Compound  Symmetry  Case  Theory  Remark  Result
Ba₂SiSnZn₂  #187  -  MACE-MPA-0 (machine-learned potential)  -  atomic volume 30.0 Å^3/atom
GaPtSc  #194  -  DFT (PBEsol)  -  E_f -1.07 eV/atom
V3Co4Zn  R-3m  -  DFT (r2SCAN)  -  calculated band gap 0.00 eV
ordered PdIn₀.₅Al₀.₅  #123  -  HISS  -  density of states N(E) averaged over approximately EF ± 0.2 eV 0.260 states/eV per atom
O₆RuSr₂Ti  #225  -  WC  doubtful: it includes the strain energy of another functional's geometry  E_f -2.60 eV/atom
Cs₄Cu₄SeTe₃  #8  under uniaxial strain of -4.5% in the [100] direction, other dimensions fixed  GW (G0W0 from PBEsol)  -  calculated band gap 2.38 eV
ScIn2Al  I-4m2  -  SevenNet-0 (machine-learned potential)  without LO-TO splitting  top zone-centre optical mode 182 cm^-1
C₃GeSi  #166  -  SCAN  doubtful: it includes the strain energy of another functional's geometry  E_f 0.45 eV/atom